DFT results

crystal & space group & theory & shear modulus [GPa] & Young's modulus [GPa] \\
\hline
CrAl₁₅C₁₂ & R3m & PBEsol & 95 & 238 \\
SbAs (antimony arsenide) & P2₁3 & r2SCAN & 10 & 26 \\
MgMn₄AlB₄ & Pmmm & r2SCAN & 117 & 262 \\
CsMo₂Br₇ & I4₁/amd & r²SCAN+U+rVV10 & 11 & 28 \\